Calculated properties

PET-OMat-S (machine-learned potential) predicts that Y2Zn17 (space group R-3m) (+2.4% uniaxial strain along [0001]) has a strain-induced change in total energy of 3.431 meV per atom and a uniaxial normal stress (compression negative) of 2.763 GPa.